When gaseous c-C2H4O⁻ (doublet, rearranged, anion of: ethylene oxide) is calculated with ωB97X-D3(BJ) (remark: the ion is at best metastable), the ZPE correction is 1.414 eV, the lowest vibrational frequency in the harmonic approximation is 319 1/cm and the harmonic wavenumber of the highest-frequency mode is 3170 1/cm.
We ran DFT (r2SCAN) on a Ga atom (with a share of the trapped electrons; neighbours O at 1.91, 1.92 and 1.94 Å; nearest metal Zn at 2.51 Å; 1.72 Å from the defect) at an O vacancy holding one H (charge -1; as H on metal; the missing O was bonded to 1 Ga and 2 Zn; nearest metals Zn at 1.6 Å, Ga at 1.7 Å, Zn at 2.1 Å, Zn at 2.8 Å and Zn at 3.7 Å) in amorphous InGaZnO4 of low density (5.24 g/cm³) (remark: not checked against measurements; a learned potential made the glass; it may ionize in a larger cell; metals trap two of the electrons, and in HSE06 such forms are almost never as stable as charge +1; without the cell's charged background, about 0.2 eV higher per unit of positive charge; with the core hole its sign may differ) and found that its initial-state chemical shift of the Ga 1s binding energy from its mean in the defect-free film is -0.19 eV and its initial-state gallium 1s core-electron binding energy minus that of the same atom without the defect is -0.10 eV.